Ag4TiSe4 (I-42m, tetragonal) was studied in r²SCAN+rVV10 (remark: has imaginary modes; without LO-TO splitting), where its maximum zone-center phonon frequency (no LO-TO splitting) equals 304 1/cm.
Within r²SCAN+U, MnCrGeO6 (P4_2nm, tetragonal) is found to have a single-axis rms displacement u_rms (Mn, 0 K) of 0.033 Å, a single-axis rms displacement u_rms (Cr, 0 K) of 0.034 Å, a single-axis rms displacement u_rms (Ge, 0 K) of 0.033 Å and a single-axis rms displacement u_rms (O, 0 K) of 0.050 Å.